Calculated properties

GFN1-xTB (tight binding) run on AlGe27C4 (space group Cm, #8) finished: electronic density of states near the Fermi level (within about 0.4 eV) = 0.134 states/eV per atom
PBEsol run on Sn3Pt2 (space group P63/mmc, #194), Ag on the Pt site (AgPt), with 8.33% silver finished: electronic density of states near the Fermi level (within about 0.4 eV) = 0.317 states/eV per atom
r2SCAN+SOC run on L12 AgPt3, Y on the Ag site (YAg), 1-in-8 replacement finished: electronic density of states near the Fermi level (within about 0.4 eV) = 0.859 states/eV per atom
SOGGA11 run on Mo5NbTi2 (space group I4/mmm, #139), neutral antisite Nb on the Mo sublattice (NbMo) (next to 8 Mo), 32-atom supercell finished: electronic density of states near the Fermi level (within about 0.4 eV) = 1.018 states/eV per atom
r2SCAN-L run on Pt2La2Ge3 (space group P21/m, #11) finished: electronic density of states near the Fermi level (within about 0.4 eV) = 0.418 states/eV per atom
rVV10 run on VHf4S8Se2 (space group Cm, #8) finished: electronic density of states near the Fermi level (within about 0.4 eV) = 0.293 states/eV per atom, electron spin polarization in an energy window around E_F = 71.69 %, largest atomic spin magnetic moment = 1.083 Bohr magnetons
mBEEF run on Sn4TaTi (space group I4/mcm, #140), vanadium on the Ta site, 1-in-4 replacement finished: electronic density of states near the Fermi level (within about 0.4 eV) = 0.605 states/eV per atom
PBEsol run on CaMgZn2Al2 (space group P-3m1), Ga substituting for Zn, 1 in 12 finished: electronic density of states near the Fermi level (within about 0.4 eV) = 0.388 states/eV per atom